{"formula": "MgSnIn4Se8", "sg": "R3m", "xc": "HSE12s", "density of states within about 0.4 eV of the Fermi level [states/eV per atom]": 0.151}
{"formula": "Sr2Zn3Ga4Si", "sg": "P-4m2, No. 115", "case": "neutral vacancy on the zinc sublattice (V_Zn) (5-fold site), 30-atom cell", "xc": "r²SCAN+rVV10", "density of states within about 0.4 eV of the Fermi level [states/eV per atom]": 0.329}
{"formula": "LaYRh2Ge4", "sg": "C2/m, No. 12", "case": "neutral vacancy on the rhodium sublattice (V_Rh), 32-atom cell", "xc": "r²SCAN", "density of states within about 0.4 eV of the Fermi level [states/eV per atom]": 0.396}
{"formula": "Fe3Co4NiB4", "sg": "Amm2, No. 38", "xc": "PBEsol", "density of states within about 0.4 eV of the Fermi level [states/eV per atom]": 0.933, "spin polarisation near the Fermi level [%]": -32.40, "largest spin moment on one atom [μB]": 1.888}